Calculated properties

evGW@r²SCAN predicts that cubic LiHfPtAl (#216) (on the lattice of LiHfPtIn) has a calculated smallest direct gap of 2.353 eV.
DFT-r2SCAN predicts that orthorhombic Ta7Mo (#65) (-2.4% biaxial strain in the (010) plane, other dimensions held) has an average nearest-neighbor distance of 2.774 Å, a distance from molybdenum to the closest atom in its first coordination shell of 2.751 Å and a longest Mo bond length in the first coordination shell of 2.751 Å.
DFT-HSE06 gives FeRuPt4 (Cmmm) a density of states within about 0.4 eV of the Fermi energy of 0.466 states/eV per atom, a spin polarization ratio near the Fermi energy of 7.75 % and a maximum local spin moment of 3.751 μB.
DFT-PBEsol gives orthorhombic HfZrTi2N4 (#25) a cell volume per atom of 10.5 Å3/atom.
PET-OMat-S (machine-learned potential) gives Sc6Ni2PdZn3 (Cmmm) a cell volume per atom of 17.7 Å3/atom.
SevenNet-l3i5 (machine-learned potential) predicts that Sc2Hf2O7 (C2/m) has a heat of formation of -3.44 eV/atom.
DFT-PBEsol gives monoclinic Cs3In2I5 (#12) a calculated band gap Eg of 2.19 eV.
DFT-r2SCAN gives monoclinic Ba2N2Cl (#15) a Cl-site bond length averaged over the 6 nearest neighbours of 3.307 Å.